First-principles data

According to rev-vdW-DF2, a 5-atom Pt cluster adsorbed on Si(111) whose top Si atoms each carry one CH3 (unreacted with the surface) (remark: the same calculation in r2SCAN+rVV10 missed its lab check; a larger cell may hold a lower, longer shape; rests on an intact structure that is metastable against reacting with the surface; the flat form may be barely stable, or a saddle) has an energy of the heaped or upright form less the flat-lying form of -0.69 eV.
According to rev-vdW-DF2 on r2SCAN+rVV10 geometries, one NH3 molecule in Si28B6P4O75 model of BPSG with three B and two P for every 14 Si (at one cell's bottleneck, in a ring of 5 Si, 1 B, 1 P and 7 O atoms, centred 2.14 Å from the nearest atom of the undisturbed glass, closest contact H to O 2.12 Å) (remark: not checked against measurements; the glass is a bond-switching model; a lower path may be missing) has an E_a for permeation (highest transition state on the easiest route through the glass vs. the free gas) of 0.41 eV and a migration energy E_m (deepest site to the peak of the lowest-barrier path across the glass) of 1.39 eV.